DFT results

We ran r²SCAN on La8Ru2Ir3 [C2/m, no. 12] and found that its field gradient Vzz (Ru) is -5.62 ×10²¹ V/m², its field gradient's asymmetry (Ru) is 0.02, its quadrupole coupling size (Ru) is 62.5 MHz and its highest NQR line (Ru) is 18.8 MHz.